Computed values

Within r2SCAN+rVV10, Y8P3Te4Se [R-3m] is found to have a ⟨ε2^inter⟩ (800–2500 nm) of 9.1. Within r2SCAN, orthorhombic NiCoY2Ge4 [Amm2] is found to have a ⟨ε2^inter⟩ (800–2500 nm) of 24.